tetragonal TiFe4Si3 (P4/mmm) | DFT-PBEsol | minimum optical phonon frequency ω_min at the Γ point (imaginary modes negative): 207.9 cm^-1